Simulation summary

low-density non-crystalline InGaZnO₄ (mass density 5.53 g/cm³), H atom (of a hydroxyl; nearest O at 0.984 and 1.82 Å; its O has Ga at 1.87 Å (which has 3 O), In at 2.18 Å (5 O)) at an O vacancy holding two H (charge +2; as one H on metal and a hydroxyl; the missing O was bonded to 3 In and 1 Ga; nearest metals Ga at 1.9 Å, In at 2.3 Å, In at 2.4 Å, In at 2.6 Å and In at 3.5 Å) / HSE06 on r2SCAN geometries (remark: such values missed their lab check, which had only other elements; a learned potential made the glass; includes a lasting rearrangement of the glass) / C_Q (e²qQ/h) of ²H 0.238 MHz / electric field gradient asymmetry parameter 0.10
hydroxylated α-cristobalite SiO₂(101) (single silanols, 4.9 OH/nm²), band of the rock of NH2 bonded to Hf and N (mixed with the twist of NH2 bonded to Hf and N; one mode per cell) at the reacting site after the step O-HfCl3* + N2H4 → O-HfCl2(NHNH2)* + HCl (earlier: HfCl4 binds at O-H and loses Cl as HCl), cell area 1.6 nm² / r2SCAN+rVV10 (remark: such values missed their lab check in r2SCAN+rVV10; the product may have lower forms) / wave number (harmonic) 592 cm⁻¹ / harmonic wavenumber ν̃ of the deuterated analogue (D instead of H) 440 cm⁻¹